monoclinic InGaZnO4 [P2/m, No. 10], O monovacancy next to a Sn atom occupying a Ga lattice site, cation-ordered cell, minimum-energy defect configuration for every charge state by HSE06 hybrid DFT (remark: not checked against measurements) -> lowest principal elastic dipole moment at charge +1 and EF = Ev (positive sign: defect expands the lattice) -0.4 eV, intermediate principal value of the force dipole tensor (elastic dipole, positive for dilation of the crystal) in the +1 charge state, EF at the valence band top 0.6 eV, most positive principal value of the elastic dipole tensor for charge state +1, Fermi level pinned at the VBM (positive for an expansive defect) 9.7 eV
SiFI2 adsorbed on Si-terminated TaSi2(10-12) by rev-vdW-DF2 (remark: some starts fell apart, so it may be short-lived) -> d_min(Si–Ta), adsorbate Si to surface Ta 2.56 Å, d_min(I–Si), adsorbate I to surface Si 3.10 Å, d_min(I–Ta), adsorbate I to surface Ta 3.11 Å, r(F–Si) within the adsorbate 1.62 Å, r_max(Si–I), adsorbate-internal bonds 2.69 Å
single Sn atom on suspended single-layer 1T-SnS2 with one V_S in the top face, at the saddle point for penetration through the sheet by r2SCAN+rVV10 -> z coordinate relative to the sheet's mid-plane 0.21 Å, Bader effective charge of Sn, positive for electron loss 0.66 e, Hirshfeld atomic spin moment, Sn 0.00 μ_B, total spin moment M_tot 0 μ_B, nearest-neighbor Sn–S distance 2.51 Å, shortest Sn-Sn distance 2.68 Å
iron-doped Hf0.5Zr0.5O2 in the polar Pca2_1 phase, Fe on 6.25% of cation sites with compensating V_O on 1.56% of O sites, cell and ions relaxed to zero stress, single Hf15Zr15Fe2O63 SQS cell by HSE06 hybrid DFT (remark: not checked against measurements) -> unit-cell parameter a 5.254 Å, b 5.038 Å, unit-cell dimension along the c axis 5.077 Å
Ru (0001), bare, reaction MoF6 → MoF5* + F*, in-plane cell area 1.01 nm² by r2SCAN+rVV10 (remark: not checked against measurements) -> energy change from isolated reactants to adsorbed products, surface annealed -2.88 eV
clean (110) surface of NiAl, O atom (bonded to C and Ti) of intact adsorbed Ti(OMe)4, adsorbate coverage of 1.08 per nm² by r2SCAN on r2SCAN+rVV10 geometries -> initial-state Bader charge of O (no core hole) -1.14 e, QTAIM charge of O in the presence of the core hole, including the hole's charge -0.70 e, adsorbate's uptake of Bader electrons in response to core ionisation (overstates the charge transfer) 0.68
a-Al2O3 with an OH site density of 7.2 sites/nm², reaction OH* + aniline → NHPh* + H2O, lateral cell area 1.11 nm², under 10 Pa of gas by transition-state theory on r2SCAN+rVV10 (remark: this method missed its lab check on sticking probabilities; one patch of a glass that a learned potential made; the slab has a lower form) -> lg(r_net / s⁻¹) per site, competing pathways excluded, T = 150 °C -4.6, lg(r_net / s⁻¹) per site, competing pathways excluded, T = 250 °C -2.4, lg(r_net / s⁻¹) per site, competing pathways excluded, T = 350 °C -2.2, lg(r_net / s⁻¹) per site, competing pathways excluded, T = 450 °C -2.0
B1 MgO, N diffusing interstitially, path: the lowest for long-range travel, charge +1 by r2SCAN meta-GGA (remark: not checked against measurements) -> E_mig 2.38 eV, activation volume for migration (positive when the barrier increases with pressure) 0.0 Å³
free-standing Hf0.5Zr0.5O2 slab (parent phase: monoclinic P21/c, orientation: (100), cation layers: 6), interleaved Hf and Zr planes, both faces modified with 2 NH-for-O replacement(s) each per 27 Å² cell by r2SCAN+rVV10 (remark: not checked against measurements) -> ECN of cation layer 1 from each surface, averaged over the two sides 5.7, ECN of cation layer 2 from each surface, averaged over the two sides 6.6, ECN of cation layer 3 from each surface, averaged over the two sides 6.8
clean Si(001)-(2×1) surface with Ge as the topmost atomic layer, reaction Bi (adatom) + Ge (top layer) → Bi (top layer) + Ge (adatom) (an adatom's exchange into the top layer), in-plane supercell area 2.36 nm² by r2SCAN+rVV10 (remark: not checked against measurements) -> energy of the products relative to the reactants -0.24 eV
monoclinic Ga2O3, N atom occupying an O lattice site next to a Li atom occupying a Ga lattice site, charge 0, at a 6-fold site of Ga and a 3-fold site of O, C1 symmetry, atom: the defect's Li, with 5 O as neighbours by r2SCAN meta-GGA -> largest principal self-force constant with all other atoms frozen 5.76 eV/Å², on-site force constant along the intermediate principal axis (all other atoms fixed) 4.34 eV/Å², lowest eigenvalue of the single-atom Hessian (all other atoms frozen) 3.04 eV/Å²
amorphous indium gallium zinc oxide with an atomic ratio of In:Ga:Zn = 2:1:1, O atom (bonded to 2 In and 2 Zn; 2.77 Å from the defect) at an O vacancy (charge +2; the missing O was bonded to 3 In and 1 Zn; nearest metals In at 2.4 Å, Zn at 2.5 Å, In at 2.6 Å, In at 2.6 Å and In at 3.4 Å) by r2SCAN meta-GGA (remark: such values missed their lab check; a learned potential made the glass) -> ¹⁷O quadrupole coupling C_Q (eQV_zz/h) -1.70 MHz, asymmetry parameter of the nuclear quadrupole interaction 0.41
an extra In atom in amorphous TaN, relaxed from the largest voids, mean over sites by r2SCAN meta-GGA (remark: not checked against measurements; a learned potential made the glass) -> solution energy with respect to elemental bulk In 1.82 eV
gas-phase SiH(SH) fragmenting into Si(SH) and atomic hydrogen by ωB97M-V//ωB97X-D3(BJ) (remark: not checked against measurements) -> bond dissociation energy D_0 3.23 eV
non-crystalline In-Ga oxide of metal composition In:Ga = 1:2, In atom (bonded to 6 O; to 5 O without the defect; 3.06 Å from the defect) at interstitial H (charge -1; as a hydroxyl; nearest metals Ga at 2.3 Å, Ga at 2.5 Å, In at 2.7 Å, Ga at 2.9 Å and In at 3.1 Å) by LAK on r2SCAN geometries (remark: such values missed their lab check, which had only other elements; a learned potential made the glass; metals trap two of the electrons, and in HSE06 such forms are almost never as stable as charge +1; the sign means little, as η is near 1) -> ¹¹⁵In quadrupolar coupling constant C_Q 221 MHz
AlN(10-10), with one NH2 on each top Al and one H on each top N, after adsorbing 1.1 HF per nm², removal of one surface atom as NH3(g), 0.93 nm² slab cell by HSE06//r2SCAN+rVV10 (remark: not checked against measurements; an upper bound) -> energy of removal at the most favourable site found, using surface ligands where any are needed 0.19 eV
the gas-phase dissociative electron attachment e⁻ + MoCp2Cl → MoCp2⁻ + Cl by r2SCAN-D4//ωB97X-D3(BJ) (remark: not checked against measurements) -> thermochemical threshold Eth(0 K) 3.06 eV
cubic Si [Fd-3m, No. 227], In substituting for Si at an extrinsic stacking fault (ESF) on (111), charge state 0, carrier included as in heavily doped material, relative to the bulk site by PBEsol on rescaled r2SCAN geometries (VASP) (remark: not checked against measurements) -> segregation energy in a cubic-stacked layer 1.2 Å from the fault centre -0.085 eV, site energy at 2.0 Å from the fault center (hexagonal stacking) -0.114 eV
oxidative attack of H2O2 in water on the Si–Si bond of SiH(OH)-Si at a (100)-type edge of the hydrogen-terminated Si10 cage model of silicon, 1 M etchant, +3 explicit H2O, multi-step oxidation by PBE0-D3(BJ)/SMD//B3LYP-D4 (remark: this method missed its lab check; in ωB97M-V/SMD it lies below a neighboring minimum, so is no barrier from that side) -> ΔG at 25 °C from the separated reactants to the first transition state (Si–O bond formation with hydrogen transfer) 68.6 kJ mol⁻¹
magnesium on the indium site with added hydrogen near the interface of a-HfO2 on a-In2O3, 3.0 Å into the a-In2O3 from interface 1 by HSE06 hybrid DFT (remark: one site in one model; not checked against measurements) -> binding energy (positive if bound) relative to interstitial H 4.9 Å into the amorphous In2O3, Fermi level at the CBM of amorphous In2O3 0.31 eV
pair of neutral C and Ti atoms in vacuum, lowest electronic state identified by scalar-relativistic r2SCAN -> ΔE from the lowest to the next-lowest electronic configuration found at R = 0.6 Å 0.05 eV, ΔE from the lowest to the next-lowest electronic configuration found at R = 0.7 Å 0.45 eV, ΔE from the lowest to the next-lowest electronic configuration found at R = 0.8 Å 0.77 eV, ΔE from the lowest to the next-lowest electronic configuration found at R = 0.9 Å 0.27 eV, ΔE from the lowest to the next-lowest electronic configuration found at R = 1 Å 0.28 eV, ΔE from the lowest to the next-lowest electronic configuration found at R = 1.1 Å 0.71 eV
S_Se in free-standing monolayer Janus 2H-MoSSe by r2SCAN+rVV10 (remark: not checked against measurements) -> formation energy when neutral (from α-S and solid Se) -0.42 eV
Si(110) with an overlayer of SiO2, Si atom (bonded to 4 Si at 2.35 to 2.36 Å; 2.5 Å from the defect's centre; 8.4 Å into the Si from the interface) at interstitial H (charge -1; 8.2 Å into the Si from the interface) in a stack by r2SCAN ΔSCF on HSE06 geometries (remark: atoms' shifts narrowly missed their lab check; one small model of the interface; the frozen core made Si's shifts 12% too large in test molecules) -> silicon 2p core-electron binding energy relative to its average inside the Si with the defect absent -0.37 eV
monoclinic HfO2 [P21/c], F on O's site next to a vacancy of Hf, charge -3, on the O site with 3 Hf at 2.04 to 2.14 Å, atom: O with 2 Hf at 1.92 to 1.98 Å, 2.2 Å from the defect by HSE06 ΔSCF on r2SCAN geometries (remark: such values missed their lab check) -> ΔEB(O 1s) relative to the same site in the perfect lattice -1.61 eV, O 1s BE shift referenced to the mean over O sites in the pristine host -1.87 eV
a-SiO2 with an OH site density of 4.1 sites/nm², bis(ethylcyclopentadienyl)ruthenium adsorbed on a full inhibitor layer of butyl(dimethylamino)dimethylsilane (bound by SiMe2(nBu)(NMe2) + H* → SiC6H15* + C2H7N; 2.1 per nm²), less one molecule per cell,, lateral cell area 1.45 nm², under 10 Pa of gas by transition-state theory on rev-vdW-DF2//r2SCAN+rVV10 (remark: not checked against measurements; one patch of a glass that a learned potential made; the slab has a lower form; with estimated vibrations) -> base-10 logarithm of the equilibrium fractional coverage of the intact adsorbate at 250 °C, without reactions -5.5
loss of one I atom from adsorbed SiICH2CHCH2 to the surface, forming SiCH2CHCH2* and I*, on Si-terminated NiSi2(111) by harmonic transition-state theory on rev-vdW-DF2 (remark: this method missed its lab check on barriers) -> log10(k1/s⁻¹), forward step, T = 200 °C 10.4, log10(k1/s⁻¹), forward step, T = 300 °C 10.7, log10(k1/s⁻¹), forward step, T = 400 °C 11.0, log10 of the reverse reaction rate per site in s⁻¹ at unit coverages and 300 °C 10.6
the reaction N2H4* + F* → NH2NH* + HF* on Mo(110) precovered with 10.7 F per nm², 1.12 nm² cell by rev-vdW-DF2 (remark: this method missed its lab check on clean surfaces' barriers; the layer rearranges into a higher form than its reference, and a lower one may exist; the layer has a lower arrangement that the search missed) -> activation energy relative to the separately adsorbed reactants 1.29 eV
amorphous indium gallium zinc oxide with an atomic ratio of In:Ga:Zn = 2:2:1, O atom (of a hydroxyl; neighbours In at 2.17 Å (which has 5 O), In at 2.30 Å (6 O), In at 2.52 Å (6 O); H at 0.992 Å; 0.99 Å from the defect) at interstitial H (charge -1; as a hydroxyl; nearest metals In at 2.6 Å, Ga at 2.7 Å, In at 2.8 Å, In at 2.9 Å and In at 2.9 Å) by r2SCAN meta-GGA (remark: not checked against measurements; a learned potential made the glass; the structure isn't a minimum in HSE06; metals trap two of the electrons, and in HSE06 such forms are almost never as stable as charge +1; includes a lasting rearrangement of the glass; without the cell's charged background, about 0.2 eV higher per unit of positive charge; with the core hole its sign may differ) -> initial-state contribution to the O 1s binding energy shift from the average over O atoms in the defect-free film 0.31 eV, initial-state contribution to the O 1s binding energy shift, referenced to the same atom with no defect present 0.32 eV
TiN(111), with a full layer of O in the places of the next N, and H on one O in three, TiCl4 adsorbed, 0.93 nm² cell, gas at 10 Pa by transition-state theory on r2SCAN+rVV10 (remark: not checked against measurements) -> base-10 logarithm of the equilibrium fractional coverage of the intact adsorbate at 250 °C, without reactions -5.1
beryllium-doped Hf0.5Zr0.5O2 in the polar Pca2_1 phase, Be on 3.12% of cation sites with compensating V_O on 1.56% of O sites, (111) thin film under -2% biaxial strain, one quasirandom Zr16Hf15BeO63 supercell by GGA-PBEsol (remark: not checked against measurements) -> one third of the trace of the static dielectric tensor at fixed strain 23.7, through-thickness static dielectric constant at fixed strain 24.5, one third of the trace of the optical dielectric tensor 5.27, static dielectric constant along the long a axis at fixed strain 20.8, ε22(0), electronic plus ionic, at fixed strain 24.9, polar-axis (c) static dielectric constant, strain-clamped 25.3
amorphous indium gallium zinc oxide with an atomic ratio of In:Ga:Zn = 2:1:2, O atom (neighbours Zn at 1.90 Å (which has 5 O), Zn at 1.92 Å (4 O), In at 2.06 Å (5 O)), sample 4, generated by quenching, no defect introduced, smeared by 1 eV, energy axis anchored to the peak position measured for ZnO by LAK with a full core hole on r2SCAN geometries (remark: not checked against measurements; a learned potential made the glass) -> O K-edge XANES peak height (absolute cross section, peak 1 of 3) 0.87 Mb, O K-edge XAS peak cross-section (peak 2 of 3) 1.09 Mb, photoabsorption cross-section σ at the 3rd of 3 O K-edge peaks 0.39 Mb
tetragonal PbTiO3, Y atom occupying a Pb lattice site by HSE06 hybrid DFT (remark: this method missed its lab check on levels) -> zero-phonon line for hole capture in charge state 0 2.84 eV, relaxation energy E_rel (hole capture, initial charge 0) 0.86 eV, avg. phonon energy (h⁺ capture at q = 0) 79 meV, Huang–Rhys factor (lower bound) for hole capture in the 0 charge state 10.9, classical energy barrier for hole capture by multiphonon emission at charge 0 1.13 eV, free-to-bound emission peak (radiative hole capture, initial q = 0) 1.97 eV